Simulation summary

Co3MnS4 (space group P-43m)
functional: DFT (r2SCAN)
elastic shear modulus: 27.6 GPa
elastic modulus: 67.1 GPa
Poisson's coefficient ν: 0.21
calculated density: 3.87 g/cm3
bulk modulus of elasticity: 39.1 GPa
A_U: 0.04

Li2CeCl6 (space group P-31c)
functional: r²SCAN+rVV10
Ce 5d electron count per atom (filled states): 2.0
Ce 4f electron count per atom (filled states): 1.0
VBM-referenced center of mass of the occupied Ce 4f partial DOS: -0.58 eV
Cl 3p electron count per atom (filled states): 5.4
VBM-referenced center of mass of the occupied Cl 3p partial DOS: -1.06 eV

CoSc7Br12 (space group R-3)
functional: r²SCAN+rVV10 shifted to the HSE06 gap
calculated absorption threshold measured from the band-gap energy: 0.04 eV
optical absorption edge at 10 μm⁻¹ (direct transitions only): 0.86 eV
direct contribution to the absorption coefficient at 589 nm: 18 per μm
ideal solar cell efficiency for a 0.5 μm thick absorber with direct absorption only: 14.7 %

WPd4Pt4 (space group I4/mmm)
functional: DFT (r2SCAN)
calculated band gap: 0.0 eV

Rb3CuHg2Cl8 (space group P-3m1)
functional: r²SCAN + SOC
spin-splitting energy ΔE (VB): 0.00 meV
valence-band linear Rashba/Dresselhaus spin-splitting coefficient: 0.00 eV Å
conduction band spin-splitting energy: 0.00 meV
conduction-band spin-splitting constant α: 0.00 eV Å

LaGdO3 (space group Pnma)
functional: DFT (r2SCAN)
average atomic basin volume of lanthanum from Bader analysis: 19.3 Å³
average atomic basin volume of gadolinium from Bader analysis: 14.3 Å³
average atomic basin volume of oxygen from Bader analysis: 15.1 Å³

Sc3Pd2 (space group P4/mmm)
functional: DFT (r2SCAN)
elastic stiffness constant C11: 150 GPa
elastic stiffness constant C12: 71.5 GPa
elastic stiffness constant C13: 69.5 GPa
elastic stiffness constant C33: 139 GPa
elastic stiffness constant C44: 44.8 GPa
elastic stiffness constant C66: 37.7 GPa

CsAgSnBr4 (space group P2_1/m)
functional: r²SCAN+rVV10
distance to the convex hull: 59 meV/atom
E_coh per atom: 2.96 eV atom⁻¹
calculated density: 4.77 g/cm3
SOC-corrected formation energy: -1.051 eV atom⁻¹